Simulation summary

- methyl-terminated amorphous SiO2 with residual OH (2.8 Si-CH3 and 1.4 OH per nm²), a model of SiOCH, reaction [C10H22Si]H* + RuO4 → [C10H22Si]ORuO2(OH)* at a full inhibitor layer of (dimethylamino)dimethyl(octyl)silane (bound by SiMe2(nOct)(NMe2) + H* → SiC10H23* + C2H7N; 0.7 per nm²), A = 1.45 nm², P = 10 Pa: transition-state theory on r2SCAN+rVV10 (remark: not checked against measurements; one patch of a glass that a learned potential made; the product can fall back, so it assumes a further step that takes 1 s; the slab may have a lower form; with estimated vibrations) log10 of the net rate per site in s⁻¹ at 150 °C, ignoring competing reactions -5.3, log10 of the net rate per site in s⁻¹ at 250 °C, ignoring competing reactions -5.1, log10 of the net rate per site in s⁻¹ at 350 °C, ignoring competing reactions -6.3